DFT results

Ge13Ir4Tb3 (Pm-3n) was studied in r²SCAN, where its ΔH_f equals -0.52 eV per atom.
Ge2Se6Tl3U (C2/m) was studied in r2SCAN+rVV10, where its ΔH_f equals -0.66 eV per atom.